At the RPBE level, C trapped at a vacancy in Co (Fm-3m) (ferromagnetic, C next to 5 Co) shows a smallest ħω of the three localized C modes in a rigid host lattice of 47 meV, an energy quantum of the second-highest of the three localised carbon vibrations with the host held fixed of 79 meV and a highest of the three localised-mode energies of carbon (frozen host) of 79 meV.
According to r2SCAN, C at an interstitial site (C_i) in NTa (P-6m2, #187) (most stable site, C takes a site of N and pushes that atom out, C next to 1 N, host N displaced off the lattice sites) has a smallest ħω of the three localized C modes in a rigid host lattice of 83 meV, an energy quantum of the second-highest of the three localised carbon vibrations with the host held fixed of 83 meV and a highest of the three localised-mode energies of carbon (frozen host) of 160 meV.
According to r2SCAN, the V_Ru–C complex in AlRu (Pm-3m, #221) (C next to 2 Al and 3 Ru) has a smallest ħω of the three localized C modes in a rigid host lattice of 58 meV, an energy quantum of the second-highest of the three localised carbon vibrations with the host held fixed of 88 meV and a highest of the three localised-mode energies of carbon (frozen host) of 105 meV.
According to r2SCAN, C at an interstitial site (C_i) in AlRh (Pm-3m, #221) (most stable site, C next to 2 Al and 4 Rh) has a smallest ħω of the three localized C modes in a rigid host lattice of 65 meV, an energy quantum of the second-highest of the three localised carbon vibrations with the host held fixed of 65 meV and a highest of the three localised-mode energies of carbon (frozen host) of 112 meV.
According to r2SCAN, migration of the C interstitial in V (Im-3m, #229) (at the highest saddle for diffusion in three dimensions, C next to 8 V) (remark: run without spin, though r2SCAN would give the crystal moments) has an energy ħω of the lower of the two C modes transverse to the diffusion path (frozen lattice) of 81 meV and a vibrational quantum of C for the higher of two modes orthogonal to the reaction coordinate (rigid host) of 81 meV.
According to r2SCAN, the V_Ti–C complex in SiTi (Pnma, #62) (C next to 2 Si and 3 Ti) has a smallest ħω of the three localized C modes in a rigid host lattice of 39 meV, an energy quantum of the second-highest of the three localised carbon vibrations with the host held fixed of 87 meV and a highest of the three localised-mode energies of carbon (frozen host) of 90 meV.